Calculated properties

DFT (r2SCAN) gives LaAg3P2S8 [C2/c] a distance to the next valence band of 0.01 eV.
r²SCAN+rVV10 predicts that RbK3Cu2P2 [Pm] has a distance to the next valence band of 0.24 eV.
DFT (r2SCAN) predicts that Na2Rh2SnO6 [C2/m] has a distance to the next valence band of 0.09 eV.
DFT (r2SCAN) predicts that NaCuIn2S4 [I-4] has a distance to the next valence band of 0.04 eV.
DFT (r2SCAN) predicts that Rb3AlH6 [Fm-3m] has a distance to the next valence band of 0.00 eV.
r²SCAN+rVV10 gives Mg2CdZn2Te5 [I-4m2] a distance to the next valence band of 0.00 eV.
DFT (r2SCAN) gives Mg5ZnO6 [C2/m] a distance to the next valence band of 0.25 eV.
r²SCAN+rVV10 predicts that C12H14N2O5 [P-1] has a distance to the next valence band of 0.05 eV.
r²SCAN+rVV10 gives RbCuThSe3 [Cmcm] a distance to the next valence band of 0.05 eV.
r²SCAN+rVV10 gives C18H17BrO2S [P-1] a distance to the next valence band of 0.00 eV.
r²SCAN+rVV10 predicts that Ba3Al3P5 [R-3c] has a distance to the next valence band of 0.00 eV.
r²SCAN+rVV10 predicts that C13H18F3NO4 [P21] has a distance to the next valence band of 0.00 eV.
DFT (r2SCAN) gives BaNb8O14 [Pbam] a distance to the next valence band of 0.00 eV.
DFT (r2SCAN) gives FrPaB2O6 [Pmn21] a distance to the next valence band of 0.00 eV.
r²SCAN+rVV10 predicts that Na3I2Br [I4/mmm] has a distance to the next valence band of 0.00 eV.
DFT (r2SCAN) predicts that yttrium(III) fluoride (YF3) [P-3c1] has a distance to the next valence band of 0.12 eV.
r²SCAN+rVV10 predicts that Li2Pb3Se4 [C2/m] has a distance to the next valence band of 0.45 eV.
r²SCAN+rVV10 predicts that Tl3VSe2S2 [Fmm2] has a distance to the next valence band of 0.30 eV.
DFT (r2SCAN) gives AgPdSbO4 [Imma] a distance to the next valence band of 0.41 eV.
r²SCAN+rVV10 predicts that Mg2Ga2Te2S3 [P-3m1] has a distance to the next valence band of 0.00 eV.
r²SCAN+rVV10 gives C16H11BrO [Pc] a distance to the next valence band of 0.00 eV.
r²SCAN+rVV10 gives Ca2CdSbP [Cmc21] a distance to the next valence band of 0.15 eV.
DFT (r2SCAN) gives LiHfNiAl [F-43m] a distance to the next valence band of 0.37 eV.
r²SCAN+rVV10 gives LiLuCl4 [P2/c] a distance to the next valence band of 0.10 eV.
r²SCAN+rVV10 gives C10H7FN2O2 [P21] a distance to the next valence band of 0.00 eV.
r²SCAN+rVV10 gives K2ZnPo2 [Ibam] a distance to the next valence band of 0.00 eV.
DFT (r2SCAN) gives Hf2N2Se [P63/mmc] a distance to the next valence band of 0.14 eV.
DFT (r2SCAN) predicts that Pb2(OH)2BrCl [Cm] has a distance to the next valence band of 0.32 eV.
r²SCAN+rVV10 predicts that Sr2InSbTe5 [Cmc21] has a distance to the next valence band of 0.48 eV.
r²SCAN+rVV10 gives Sr5OS4 [I4] a distance to the next valence band of 0.00 eV.
DFT (r2SCAN) gives Rb2SrAg2H6 [R-3m] a distance to the next valence band of 0.00 eV.
r²SCAN+rVV10 gives C16H10FNOS [P-1] a distance to the next valence band of 0.16 eV.